Computed values

AlTa2C MAX phase (space group P6_3/mmc) by DFT-r2SCAN => transport spin polarization (negative if minority spins dominate) 0.0 %, min. plasma freq. over all directions 2.49 eV, maximum plasma frequency over all directions 5.96 eV, product of bulk resistivity and electron mean free path 14.0 10⁻¹⁶ Ω m², ρ0λ along the optimal transport axis 10.3 10⁻¹⁶ Ω m², worst-axis ρλ product 47.6 10⁻¹⁶ Ω m²
CrB-type YGe by DFT-r2SCAN => transport spin polarization (negative if minority spins dominate) 0.0 %, min. plasma freq. over all directions 2.02 eV, maximum plasma frequency over all directions 5.71 eV, product of bulk resistivity and electron mean free path 18.4 10⁻¹⁶ Ω m², ρλ product along the best axis 8.3 10⁻¹⁶ Ω m², worst-axis ρλ product 69.8 10⁻¹⁶ Ω m²
Pt3Ta (space group P2_1/m) by DFT-r2SCAN => transport spin polarization (negative if minority spins dominate) 0.0 %, min. plasma freq. over all directions 2.00 eV, maximum plasma frequency over all directions 3.00 eV, product of bulk resistivity and electron mean free path 28.4 10⁻¹⁶ Ω m², ρ0λ along the optimal transport axis 22.9 10⁻¹⁶ Ω m², worst-axis ρλ product 45.6 10⁻¹⁶ Ω m²
NiMo2TiB3 (space group Cmcm) by r²SCAN+rVV10 => transport spin polarization (negative if minority spins dominate) 0.0 %, vF (rms) 3.32 10⁵ m/s, min. plasma freq. over all directions 3.39 eV, product of bulk resistivity and electron mean free path 13.9 10⁻¹⁶ Ω m², ρ0λ along the optimal transport axis 13.2 10⁻¹⁶ Ω m², worst-axis ρλ product 15.2 10⁻¹⁶ Ω m²